DFT results

| Crystal | Case | Method | Remark | Result |
|---|---|---|---|---|
| substrate-free Hf0.5Zr0.5O2 film with a thickness of 6 cation layers, cut parallel to the (011) plane of the polar Pca21 crystal | polar axis c, Hf and Zr in alternate planes, 1×2 cell, with 1 × (O²⁻ added on the positive face and O²⁻ taken off on the negative face) per 75 Å² cell | one-shot HSE06 on r2SCAN+rVV10 orbitals and geometries | not checked against measurements; the bare film is only metastable | reaction energy ΔEr for placing charges on the bare slab's two surfaces (per pair, exothermic if negative) -2.082 eV; ionisation energy change ΔIE from the bare film (bulk band-edge reference, two-face average) -0.61 eV |
| Zn/Zr co-substituted wurtzite AlN with cation-site fractions of 16.7% Zn and 16.7% Zr | (0001) film at -3% biaxial strain, one quasi-random Al32Zn8Zr8N48 cell, uniform polarization reversal through the layered hexagonal structure | r²SCAN | not checked against measurements | ferroelectric switching energy barrier 505.5 meV per formula unit; ΔE(reversed − initial), same dopant site occupancy -7.5 meV per formula unit; Ps = ΔP/2 along the c axis 135.5 μC/cm² |